compound, space group, system, method, mean atomic volume [Å³ per atom]
ZrSe, "P63/mmc, hexagonal", -, r²SCAN, 20
ZnIn2TiO6, R3, -3% uniaxial strain along [0001], SevenNet-l3i5 (machine-learned potential), 12
HfRu2As2, I4/mmm, -, r²SCAN, 16
L12 Mn3Ge, -, -1% biaxial strain in the (001) plane, optB86b-vdW, 12
Sc2C3N6, "C2/m, monoclinic", -, PET-OMAD-S (machine-learned potential), 11
In2SSeTe, Cm, -, PET-OMat-S+D3(BJ) (machine-learned potential), 30
Hg4Zn3Se2Te5, "R3m, rhombohedral", -, GAM, 34
Lu6CoO12, R-3, -, HSE06, 12
Bi4Te3O4, Amm2, -, r²SCAN, 22
Si2GeSn, "P3m1, trigonal", at 1 GPa, OFR2, 23
BAl3Sb4, "R3m, rhombohedral", -, LDA, 26
La2TiNbGe2, "P-4m2, tetragonal", -, r2SCAN+D3(BJ), 23